Simulation summary

* non-crystalline SiO2 with 4.1 surface OH groups per square nanometer, hexamethyldisilazane adsorbed, 1.45 nm² surface unit cell: r2SCAN+rVV10 (remark: one patch of a glass that a learned potential made; the reference surface relaxed to a lower form; the slab has a lower form) minimum interatomic distance between N of the adsorbed molecule and H of the substrate surface 1.59 angstrom, q_Bader of the adsorbed molecule 0.12 e
* N/Cu(110) with 11.2 N atoms nm⁻² adsorbed on the originally clean surface, surface unit cell of 0.72 nm²: r2SCAN+rVV10 (remark: a rebuilt layer, which a real surface needn't reach; from a provisional projection) initial-state average ICOHP of the back bonds to Cu left unbroken, for surface Cu that gains 2 added N neighbours -0.86 eV, ICOHP_avg,after of retained Cu–Cu back bonds for surface Cu coordinated by 2 added N -0.49 eV
* cubic BAs [F-43m], Cl on As's site: r2SCAN (remark: this charge state isn't settled) shortest Cl–B separation, defect charge 0 1.96 angstrom, off-centre displacement of the Cl atom at charge 0 0.36 angstrom
* HfO2:La (Pca2₁, 6.25% cation-site substitution, 1.56% of O sites vacant for charge balance), (111) film, 0% biaxial strain, one Hf30La2O63 SQS: r2SCAN (remark: not checked against measurements) computed band gap (counting any defect levels) 4.03 eV
* first intermediate in the aqueous cleavage of the Ge-Si bond of Ge(SiH3)(OH)2-SiH3 (a cluster model of SiGe) by water (helped by F⁻), 3 further explicit waters, etchant at 1 mol/L, associative path; at this point: adduct: ωB97M-V/SMD//B3LYP-D4 Wiberg bond index of the Ge–Si bond to the leaving group 0.93, q_IAO(central Ge) 0.87 e, leaving-silicon IAO charge 0.38 e
* the gas-phase ion-pair formation e⁻ + ZrCpBr2 → ZrBr2⁺ + Cp⁻ + e⁻: r2SCAN-D4//ωB97X-D3(BJ) (remark: not checked against measurements) 0 K thermochemical threshold energy 10.00 eV
* reaction H2* → 2 H* on Si-terminated CoSi2(111) precovered with 2.0 Co(Cp) per nm², 1.49 nm² surface supercell: harmonic transition-state theory on r2SCAN+rVV10//rev-vdW-DF2 (remark: the same calculation in rev-vdW-DF2 missed its lab check on clean surfaces' barriers) log10(k1/s⁻¹), forward step, T = 200 °C 2.3, log10(k1/s⁻¹), forward step, T = 300 °C 3.8, log10(k1/s⁻¹), forward step, T = 400 °C 4.9, 300 °C reverse rate constant per site at unit coverages, log10(k/s⁻¹) -0.8, decadic logarithm of the reactive sticking coefficient at 300 °C in the absence of blocking by the layer -9.0
* ZrO2 [P4_2/nmc], zirconium-site copper (CuZr): HSE06 (remark: this charge state isn't settled) shortest Cu–O separation, defect charge -3 2.16 angstrom, off-centre displacement of the Cu atom at charge -3 0.01 angstrom
* amorphous In-Ga-Zn oxide (In:Ga:Zn = 10:1:1), In atom (bonded to 6 O; 3.82 Å from the defect) at an O vacancy (charge 0; the missing O was bonded to 4 In; nearest metals In at 1.9 Å, In at 2.1 Å, In at 2.3 Å, In at 2.3 Å and In at 3.4 Å): LAK on r2SCAN geometries (remark: such values missed their lab check, which had only other elements; a learned potential made the glass; the sign means little, as η is near 1) ¹¹⁵In quadrupolar coupling constant C_Q -201 MHz
* an O vacancy with added S near the interface of amorphous Al2O3 on amorphous InGaZn4O7, 0.2 Å into the amorphous Al2O3 from interface 1: HISS (remark: one site in one model; a metastable level in HSE06; the same calculation in HSE06 missed its lab check) +1/0 trap level above the valence band edge of amorphous InGaZn4O7 1.10 eV
* one Mg atom on a freestanding ML h-BN membrane with a single B-site vacancy (V_B): HSE06+rVV10 on r2SCAN+rVV10 geometries (remark: not checked against measurements; leaving the opening costs more) ΔE‡ for passage through the sheet, relative to the landing site 1.35 eV
* a rearranged form of amorphous HfO2 with F, after adsorbing 6.7 HF per nm², 1.20 nm² cell: r2SCAN+rVV10 (remark: a rebuilt layer, which a real surface needn't reach; one patch of a glass that a learned potential made) mean QTAIM (Bader) atomic charge in the starting surface, surface Hf subsequently bonded to 1 added F 2.71 e, mean net atomic charge (Bader) after modification, surface Hf with 1 added F neighbors 2.75 e, mean bond length before surface modification of the Hf–F and Hf–O backbonds that stay unbroken (surface Hf that binds 1 of the added F atoms) 2.131 angstrom, average length of intact back bonds to F and O after modification, for surface Hf bonded to 1 added F 2.113 angstrom
* CCHCH(O)CHC* fragmentation step giving CCHCHO* + CHC* on an Ir(111) slab: rev-vdW-DF2 d(C–C) at the saddle point for the bond being cleaved 2.26 angstrom, magnitude of the imaginary frequency at the transition state in the rigid-slab approximation 339 cm-1, net Bader charge of the adsorbate at the transition state -1.03 e, ZPE correction to the forward barrier -0.11 eV
* aqueous Si-O scission with HF2⁻ as the etching species (Si(OH)F2-OSiH3 cluster for SiO2), associative attack at 1 molar etchant, with 4 more water molecules included explicitly: ωB97M-V/SMD//B3LYP-D4 (remark: this method missed its lab check) electronic energy of the adduct (third intermediate) referenced to the infinitely separated reactants -79.3 kJ mol⁻¹, electronic energy of TS4 (Si–O bond cleavage) relative to the separated reactants -69.4 kJ mol⁻¹, electronic energy ΔE of the product complex referenced to the free reactants -88.4 kJ mol⁻¹
* (111) face of silicon with one hydrogen atom chemisorbed on each outermost atom, band of the symmetric Hf-Cl stretch of Cl bonded to Hf (one mode per cell) at the reacting site after the step Si-H* + HfCl4 → Si-HfCl3* + HCl, 1.2 nm² supercell: rev-vdW-DF2 (remark: the product may have lower forms) harm. freq. 375 cm-1
* ScRh3 [Pm-3m], (001) single crystal, in-plane transport perpendicular to [100], fully diffuse surface scattering (p = 0): r2SCAN + a Boltzmann size-effect model (remark: not checked against measurements; its bulk resistivity comes from a calculation that missed its lab check) 295 K resistivity of a square nanowire, 5 nm × 5 nm cross-section 31.2 μΩ-cm, 295 K resistivity of a square nanowire, 10 nm × 10 nm cross-section 22.6 μΩ-cm, 295 K resistivity of a square nanowire, 20 nm × 20 nm cross-section 18.3 μΩ-cm